DFT-r2SCAN gives orthorhombic CoLa$_2$Si (space group Amm2, orthorhombic) a nearest neighbours (Co–Si) of 2.35 Å, a nearest neighbours (La–Co) of 2.97 Å and a nearest neighbours (La–Si) of 3.05 Å.
DFT-r2SCAN gives orthorhombic Pt$_2$NbTi (space group Cmmm, orthorhombic) a nearest neighbours (Pt–Pt) of 2.80 Å and a nearest neighbours (Ti–Nb) of 2.80 Å.
r2SCAN+U predicts that Li2NiMn3O8 (space group P4332) has a nearest neighbours (Mn–O) of 1.88 Å, a nearest neighbours (Li–O) of 1.95 Å and a nearest neighbours (Ni–O) of 2.06 Å.
DFT-r2SCAN predicts that SrCeS3 (space group Pnma) has a nearest neighbours (Ce–S) of 2.70 Å and a nearest neighbours (Sr–S) of 2.93 Å.
DFT-r2SCAN gives CsF₈ScSn₂ (space group P1̄, #2) a nearest neighbours (Sc–F) of 2.01 Å, a nearest neighbours (Sn–F) of 2.01 Å and a nearest neighbours (Cs–F) of 2.94 Å.
r2SCAN+rVV10 gives tetragonal AgCa$_2$Sb (space group P4/mmm, tetragonal) a nearest neighbours (Ca–Ag) of 3.25 Å and a nearest neighbours (Ca–Sb) of 3.25 Å.
DFT-r2SCAN predicts that tetragonal MoNa$_3$H$_8$ (space group I$\bar{4}$2m, tetragonal) has a nearest neighbours (Mo–H) of 1.74 Å and a nearest neighbours (Na–H) of 2.25 Å.
DFT-r2SCAN gives tetragonal RuMnNb$_2$ (space group P4/mmm, tetragonal) a nearest neighbours (Nb–Mn) of 2.64 Å and a nearest neighbours (Nb–Ru) of 2.74 Å.
r2SCAN+rVV10 gives K3NaAg2Sb2 (space group Pm) a nearest neighbours (Ag–Sb) of 2.69 Å, a nearest neighbours (Na–Sb) of 3.37 Å, a nearest neighbours (K–Sb) of 3.41 Å, a nearest neighbours (K–Na) of 3.49 Å and a nearest neighbours (K–K) of 3.55 Å.
DFT-r2SCAN predicts that monoclinic CrBaS$_3$ (space group Cm, monoclinic) has a nearest neighbours (Cr–S) of 2.32 Å and a nearest neighbours (Ba–S) of 3.20 Å.
DFT-r2SCAN gives tetragonal Bi$_5$MoZr$_{10}$ (space group I422, tetragonal) a nearest neighbours (Mo–Bi) of 2.85 Å, a nearest neighbours (Zr–Zr) of 2.85 Å, a nearest neighbours (Zr–Mo) of 2.93 Å and a nearest neighbours (Zr–Bi) of 3.00 Å.
DFT-r2SCAN predicts that rhombohedral Pt$_9$Y$_2$Ca (space group R$\bar{3}$m, rhombohedral) has a nearest neighbours (Pt–Pt) of 2.65 Å, a nearest neighbours (Y–Pt) of 3.04 Å and a nearest neighbours (Ca–Pt) of 3.11 Å.
DFT-r2SCAN predicts that La3PtCu2In3 (space group P-62m) has a nearest neighbours (Pt–In) of 2.85 Å, a nearest neighbours (Cu–In) of 2.91 Å and a nearest neighbours (La–Pt) of 3.12 Å.
DFT-r2SCAN gives tetragonal Co$_2$SrP$_4$ (space group I4/mmm, tetragonal) a nearest neighbours (Co–P) of 2.16 Å and a nearest neighbours (Sr–P) of 3.11 Å.
DFT-r2SCAN predicts that tetragonal PbBa$_3$F$_8$ (space group I4/mmm, tetragonal) has a nearest neighbours (Pb–F) of 2.60 Å and a nearest neighbours (Ba–F) of 2.67 Å.
DFT-r2SCAN gives monoclinic VSbS$_2$ (space group C2/c, monoclinic) a nearest neighbours (V–S) of 2.38 Å and a nearest neighbours (Sb–S) of 2.72 Å.
DFT-r2SCAN gives monoclinic SnAlPt$_2$Ba (space group P2$_1$/m, monoclinic) a nearest neighbours (Pt–Al) of 2.56 Å, a nearest neighbours (Pt–Sn) of 2.68 Å and a nearest neighbours (Ba–Pt) of 3.30 Å.
r2SCAN+rVV10 predicts that tetragonal BiSn$_2$Ag (space group P4/mmm, tetragonal) has a nearest neighbours (Ag–Sn) of 3.04 Å and a nearest neighbours (Bi–Bi) of 3.24 Å.
DFT-r2SCAN gives orthorhombic GaAuTi (space group Immm, orthorhombic) a nearest neighbours (Ga–Ga) of 2.49 Å, a nearest neighbours (Au–Ga) of 2.53 Å and a nearest neighbours (Ti–Ti) of 2.86 Å.
DFT-r2SCAN predicts that monoclinic CuAcRbO$_3$ (space group C2/m, monoclinic) has a nearest neighbours (Cu–O) of 1.92 Å, a nearest neighbours (Ac–O) of 2.51 Å and a nearest neighbours (Rb–O) of 2.89 Å.
DFT-r2SCAN predicts that tetragonal AlIr$_4$Sc$_2$Si$_3$ (space group P$\bar{4}$m2, tetragonal) has a nearest neighbours (Ir–Si) of 2.30 Å, a nearest neighbours (Ir–Al) of 2.44 Å and a nearest neighbours (Sc–Ir) of 3.05 Å.
DFT-r2SCAN predicts that orthorhombic ZnSr$_2$Si (space group Amm2, orthorhombic) has a nearest neighbours (Zn–Si) of 2.53 Å, a nearest neighbours (Sr–Zn) of 3.23 Å and a nearest neighbours (Sr–Si) of 3.31 Å.
r2SCAN+rVV10 predicts that Mg(BF4)3 (space group P63/m) has a nearest neighbours (B–F) of 1.38 Å and a nearest neighbours (Mg–F) of 2.02 Å.
r2SCAN+rVV10 predicts that orthorhombic Co$_3$Rb$_2$Se$_4$ (space group Fmmm, orthorhombic) has a nearest neighbours (Co–Se) of 2.32 Å and a nearest neighbours (Rb–Se) of 3.46 Å.
DFT-r2SCAN predicts that rhombohedral TaBa$_3$LiO$_6$ (space group R$\bar{3}$c, rhombohedral) has a nearest neighbours (Ta–O) of 2.01 Å, a nearest neighbours (Li–O) of 2.35 Å and a nearest neighbours (Ba–O) of 2.65 Å.
DFT-r2SCAN predicts that monoclinic Ga$_9$Ag$_3$Sr (space group C2/m, monoclinic) has a nearest neighbours (Ga–Ga) of 2.64 Å, a nearest neighbours (Ag–Ga) of 2.71 Å and a nearest neighbours (Sr–Ga) of 3.29 Å.
DFT-r2SCAN gives monoclinic Al$_2$Se$_3$ (space group Cc, monoclinic) a nearest neighbours (Al–Se) of 2.31 Å.
r2SCAN+U gives monoclinic Ti$_2$O$_3$ (space group Cm, monoclinic) a nearest neighbours (Ti–O) of 1.89 Å.
r2SCAN+rVV10 predicts that Cs2CuRuCl6 (space group P-3m1) has a nearest neighbours (Ru–Cl) of 2.39 Å, a nearest neighbours (Cu–Cl) of 2.50 Å and a nearest neighbours (Cs–Cl) of 3.57 Å.
DFT-r2SCAN gives orthorhombic Ga$_2$PtMg (space group Cmcm, orthorhombic) a nearest neighbours (Pt–Ga) of 2.59 Å and a nearest neighbours (Mg–Pt) of 2.65 Å.
r2SCAN+rVV10 gives CsCeZnTe3 (space group Cmcm) a nearest neighbours (Zn–Te) of 2.64 Å, a nearest neighbours (Ce–Te) of 3.15 Å and a nearest neighbours (Cs–Te) of 3.81 Å.
r2SCAN+U predicts that trigonal VCeNaF$_6$ (space group P$\bar{3}$1c, trigonal) has a nearest neighbours (V–F) of 2.08 Å, a nearest neighbours (Ce–F) of 2.33 Å and a nearest neighbours (Na–F) of 2.33 Å.